[harmonic transition-state theory on rev-vdW-DF2] reaction C2H4* → 2 CH2* on Si-terminated ZrSi2(021) (axes c < a < b) (remark: this method missed its lab check on barriers): log₁₀ of the forward rate constant kf (s⁻¹) at 200 °C = 6.1, log₁₀ of the forward rate constant kf (s⁻¹) at 300 °C = 7.3, log₁₀ of the forward rate constant kf (s⁻¹) at 400 °C = 8.2, lg(k_rev/s⁻¹) at 300 °C, site-normalised, unit coverages = 5.2, log₁₀ of the surface reaction probability per collision from the gas phase at 300 °C = 0.0